r2SCAN+rVV10 run on bare Cu(111), reaction ethanedithiol → HS* + C2H4* + HS* (in which further bonds part too; ethanedithiol = 1,2-ethanedithiol), 0.88 nm² cell finished: dTS(C–S) of the bond cleaved in the reaction = 2.16 Å, lower bound on the magnitude of the imaginary vibrational frequency at the transition state = 423 cm^-1